We ran r2SCAN meta-GGA on the (1 1 2) surface plane of chalcopyrite BeGeAs2 (remark: may be polar) and found that its specific surface energy is 1.06 J/m².
When Be2GeTe3 (space group R3m) is calculated with r2SCAN+rVV10, the total magnetic moment per atom is 0.00 Bohr magnetons per atom.
When Al2GeTe (space group I-42d) (temperature: 300, mass of: Ge, mass: 127.6) is calculated with Boltzmann equation in r2SCAN+rVV10, with Ge's mass set to 127.6, the Tr(κ_ph)/3 at room temperature from the phonon Boltzmann equation at the r2SCAN level, with one atomic species assigned a different mass is 21.23 W/m-K, the phonon thermal conductivity κ_ph in the highest-κ direction at room temperature, from the Boltzmann equation with r2SCAN and a modified mass for one element is 21.75 W/m-K, the smallest principal component of the lattice thermal conductivity tensor at room temperature from the Boltzmann transport equation with r²SCAN and a modified mass for one element is 20.19 W/m-K, the lattice thermal conductivity anisotropy κ_max/κ_min at room temperature with one element's mass changed (BTE, r2SCAN) is 1.08, the isotopically pure average lattice thermal conductivity at room temperature (r2SCAN, BTE, one element's mass changed) is 23.08 W/m-K and the mean relative phonon linewidth at room temperature (BTE, r2SCAN, one element's mass changed) is 0.58 %.
We ran r2SCANh on ordered Sr0.5Ca0.5TaNbO6 (space group P21) and found that its V/N is 12.7 Å³/atom.